Simulation summary

Be₃TeSe₂ (100) [Cmc2₁, no. 36]
functional: r²SCAN+rVV10
surface energy: 0.58 J/m2

zinc-blende GaAs [F-43m]
functional: HSEsol
net magnetic moment: 0.00 μB/atom

CaFe2O4-type SrY₂O₄
functional: derived from HSE06, and from the Bethe-Salpeter equation (on r²SCAN's bands, from G0W0's gap), with any spin-orbit correction
photon energy of the first bright exciton, with its try's spin-orbit shift: 6.04 eV

Li₂In₄AlAs₃Se₄ (010) [C2, no. 5]
functional: r²SCAN+rVV10
remark: may be polar
surface energy: 1.05 J/m2

CaBi2O6 [P-31m]
functional: hybrid DFT (HSE06)
calculated band gap: 2.63 eV

LuCuTe₂ [P3m1, no. 156]
functional: hybrid DFT (HSE06)
calculated band gap: 1.27 eV

Y₂Rh₃Cu [R3̄m, no. 166]
functional: DFT (PBEsol)
formation energy: -0.63 eV/atom

Nb₃Sb₃O₁₃ [Cm, no. 8]
functional: hybrid DFT (HSE06)
calculated band gap: 3.95 eV

TaWNi₂B₂ [Pmn2₁, no. 31]
functional: Meep, on r²SCAN
contrast of the mask's dense lines: 95.2 %
mask's difference in best focus between two pitches: 5.9 nm

Li3Rh [Pnma]
functional: HSE06, intrinsic part, bands filled at 300 K
spin Hall conductivity in HSE06: 129 ħ/e S/cm
spin Hall conductivity in HSE06 with the spin along its own flow: 44 ħ/e S/cm

Ac₂O₃ [Cmcm, no. 63]
functional: DFT (r2SCAN)
density: 9.04 g/cm³
energy above competing phases: 17 meV/atom
cohesive energy: 6.69 eV/atom
experiment: Ac2O3 (P-3m1): density = 9.19 g/cm³ (printed as specific gravity)

ScTiN₂ [C2/m, no. 12]
functional: DFT (r2SCAN)
volume: 10.3 Å³/atom

Mo2SiSe2S4 [P3m1]
functional: Boltzmann equation in r²SCAN+rVV10
share of the lattice thermal conductivity that is tunnelling between modes at 300 K by the Boltzmann equation in r2SCAN: 0.00 %
ratio of the best direction's lattice thermal conductivity to the worst's at 300 K by the Boltzmann equation in r2SCAN: 59.55
lattice thermal conductivity in its worst direction at 300 K by the Boltzmann equation in r2SCAN: 0.96 W/(m K)
mean width of the phonons, as a share of their frequency, at 300 K by the Boltzmann equation in r2SCAN: 0.50 %
mean lattice thermal conductivity in r2SCAN (with dispersion forces for layers and chains) at 300 K: 38.4 W/(m K)

CaOs3B2 [P6/mmm]
functional: DFT (r2SCAN)
formation energy: -0.14 eV/atom

ScZrTe3 [R3m]
functional: r²SCAN, from the Fermi surface
mean plasma frequency: 2.56 eV

Pr₂HfAs₂F₄ [P3̄m1, no. 164]
functional: DFT (r2SCAN)
electronic permittivity: 9.89
lowest optical vibration: 55 cm⁻¹
highest vibration at Γ, with the longitudinal shift: 431 cm⁻¹
largest principal refractive index: 3.49
largest principal Born charge of Hf: 7.36 e

CsNbW₂Se₆ [P6̄2m, no. 189]
functional: r²SCAN+rVV10
net magnetic moment: 0.00 μB/atom

AgGa₂AsS₂ [P4̄m2, no. 115]
functional: HSEsol
calculated least direct gap: 1.25 eV
density: 4.98 g/cm³
energy above competing phases: 39 meV/atom

Mg₂AsN₃ [Cmc2₁, no. 36]
functional: DFT (r2SCAN)
bulk modulus: 141 GPa

ScZrNb2N4 [R-3m]
functional: DFT (PBEsol)
shear modulus: 171 GPa
Young's modulus: 428 GPa

BeSiP₂ [Pna2₁, no. 33]
functional: DFT (r2SCAN)
formation energy: -0.44 eV/atom

Nb2Ge [Pnma]
functional: DFT (r2SCAN)
product of λ and the phonons' mean square energy in r2SCAN: 132 meV²
logarithmic mean energy of the phonons that couple in r2SCAN: 19.5 meV

La₂RuOs₃ [R3̄m, no. 166], gap: HSE06, wavelength: 365, period: 100, width: 30, height: 150
functional: Meep, on r²SCAN
wire-grid extinction ratio at 365 nm: 32.9 dB
wire-grid transmittance at 365 nm: 67 %

BaMo₂O₄ [Pnma, no. 62]
functional: r²SCAN+U
bulk modulus: 157 GPa